Calculated properties

Formula & Symmetry & Method & Result \\
\hline
monoclinic V$_3$AsO$_9$ & Cc, #9 & r²SCAN & mean atoms-in-molecules (AIM) basin volume for V 7.9 Å³; mean atoms-in-molecules (AIM) basin volume for As 16.2 Å³; mean atoms-in-molecules (AIM) basin volume for O 18.3 Å³ \\
rhombohedral Mn$_2$NiPtSb$_2$ & R3m, #160 & r²SCAN & Mn 3d PDOS at E$_F$ (states/eV/Mn atom) 0.23; Ni 3d PDOS at E$_F$ (states/eV/Ni atom) 0.25; Pt 5d PDOS at E$_F$ (states/eV/Pt atom) 0.19; Sb 5s PDOS at E$_F$ (states/eV/Sb atom) 0.034; Sb 5p PDOS at E$_F$ (states/eV/Sb atom) 0.32 \\
orthorhombic Ca$_2$Ir$_3$As$_4$ & Fmmm, #69 & r²SCAN & DOS at the Fermi level (SOC included) 0.54 per eV per atom \\
orthorhombic BaFeO$_4$ (barium ferrate(VI)) & Pnma, #62 & r²SCAN+U & principal component of the electric field gradient at the barium site -7.35 ×10²¹ V/m²; quadrupole asymmetry parameter for barium 0.74; modulus of the barium nuclear quadrupole coupling e²Qq/h 42.0 MHz; frequency of the uppermost Ba NQR line 22.8 MHz; principal component of the electric field gradient at the iron site 0.87 ×10²¹ V/m²; quadrupole asymmetry parameter for iron 0.06 \\
tetragonal Sc$_2$Rh$_4$GaAl & P4/mmm, #123 & r²SCAN & Ga 4p electron count per atom (filled states) 2.3; centre of gravity of the occupied Ga 4p states with respect to the Fermi energy -3.72 eV; Al 3p electron count per atom (filled states) 2.2; centre of gravity of the occupied Al 3p states with respect to the Fermi energy -3.67 eV \\
Ba4Y3F17 & P1 & r²SCAN & electron effective mass m* 1.70 m₀ \\
trigonal Cs$_2$NaCrBr$_6$ & P$\bar{3}$m1, #164 & r²SCAN+U+rVV10 & modulus of the sodium nuclear quadrupole coupling e²Qq/h 0.816 MHz; frequency of the uppermost Na NQR line 0.408 MHz; principal component of the electric field gradient at the chromium site 0.079 ×10²¹ V/m²; quadrupole asymmetry parameter for chromium 0.08; modulus of the chromium nuclear quadrupole coupling e²Qq/h 0.288 MHz; frequency of the uppermost Cr NQR line 0.144 MHz \\
tetragonal Rb$_3$Np$_2$O$_5$F$_2$ & I4/mmm, #139 & r²SCAN & ΔE$_{hull}$ 49 meV atom⁻¹; cohesive energy of the solid 5.32 eV/atom; density 6.43 g/cm^3 \\
monoclinic La$_3$Pd$_7$P$_4$ & C2/m, #12 & r²SCAN & average La Bader charge 1.66 e; average Pd Bader charge -0.32 e; average P Bader charge -0.69 e \\
GeAs2-type silicon diphosphide & - & r²SCAN + SOC & energy separation of the spin-split valence bands 0.00 meV; coefficient α of the SOC-induced valence-band spin splitting 0.00 eV Å; conduction-electron spin splitting 0.00 meV; coefficient α of the linear-in-k spin splitting in the conduction band 0.00 eV Å \\
tetragonal Ti$_4$FeZn$_3$ & P4/mmm, #123 & r²SCAN & shortest Ti–Fe bond length 2.57 Å; shortest Ti–Zn bond length 2.72 Å \\
Fe5Sb(PO4)6 & P1 & HSE06 & calculated min. direct gap 2.40 eV; calculated E$_g$ (with SOC) 2.31 eV \\
triclinic P$_{15}$H & P$\bar{1}$, #2 & r²SCAN+rVV10 & mean atoms-in-molecules (AIM) basin volume for P 21.3 Å³; mean atoms-in-molecules (AIM) basin volume for H 9.4 Å³ \\
triclinic Ni$_{15}$O$_{28}$ & P1, #1 & r²SCAN+U & modulus of elasticity in shear 47.8 GPa; elastic modulus 117 GPa; Poisson's coefficient ν 0.22; density 4.90 g/cm^3; modulus of hydrostatic compression 34.0 GPa; universal anisotropic index 12 \\
orthorhombic CsNd$_2$CuSe$_4$ & Cmcm, #63 & r²SCAN+rVV10 & modulus of the copper nuclear quadrupole coupling e²Qq/h 13.6 MHz; frequency of the uppermost Cu NQR line 7.24 MHz \\
triclinic C$_7$H$_{16}$AgB$_{11}$N$_4$ & P$\bar{1}$, #2 & r²SCAN+rVV10 & N 2p electron count per atom (filled states) 3.5; occupied N 2p band center relative to the valence band maximum -3.41 eV; H 1s electron count per atom (filled states) 0.8; occupied H 1s band center relative to the valence band maximum -3.51 eV \\